r2SCAN + spin-orbit coupling run on MnRuRh₆ (P4/mmm) finished: orbital magnetic moment of manganese with spins along the a axis = 0.024 Bohr magnetons, orbital moment per Mn atom (M ∥ c) = 0.024 Bohr magnetons